{"compound": "orthorhombic FeSbO4", "space_group": "Cmmm", "method": "r²SCAN+U", "density ρ [g/cm3]": 6.01, "signed distance to the hull of all other phases (positive above) [meV atom⁻¹]": -75, "experimental value": "FeSbO4 (rutile, P42/mnm): density 6 g/cm³ (powder)"}
{"compound": "trigonal In2ZrF6", "space_group": "P-3m1", "method": "HSE06+D3", "HSE06 maximum zone-center phonon frequency without the non-analytical term correction [cm^-1]": 610, "dS/dΩ of the strongest Raman line with ω > 50 cm⁻¹ (HSE06) [10⁻⁹ per cm and steradian]": 7578.7, "area of the most intense Raman band as a percentage of the total spectral area (HSE06) [%]": 94, "HSE06-calculated total Raman efficiency S_tot for shifts above 50 cm⁻¹ without LO lines [10⁻⁹ per cm and steradian]": 8033.0, "wavenumber of the most intense Raman band calculated with HSE06 [cm^-1]": 84}
{"compound": "Na3SbS3", "space_group": "P213", "method": "r²SCAN+rVV10", "static dielectric constant ε0": 11.0}
{"compound": "tetragonal NaAg8Al4", "space_group": "I4/mmm", "method": "G0W0@r²SCAN", "G0W0 electron lifetime at 2 eV [fs]": 13.6, "single-shot GW inelastic MFP of excited electrons at 2 eV [nm]": 9.6, "single-shot GW inelastic MFP of excited electrons at 5 eV [nm]": 3.0, "inelastic lifetime τ of 2 eV holes in the G0W0 approximation [fs]": 8.7, "hole IMFP at 2 eV (G0W0) [nm]": 6.7}